First-principles data

| Crystal | Space group | System | Functional | Remark | Result |
|---|---|---|---|---|---|
| Sc3S2 | R-3m, rhombohedral | - | DFT-LDA | doubtful: it includes the strain energy of another functional's geometry | formation energy from the elements -1.7 eV atom⁻¹ |
| bcc Sn | - | under 1.5 GPa pressure | SCAN | - | density of states N(E) averaged over approximately EF ± 0.2 eV 0.529 states/eV per atom; mean Fermi velocity ⟨vF⟩ 15.97 10⁵ m/s |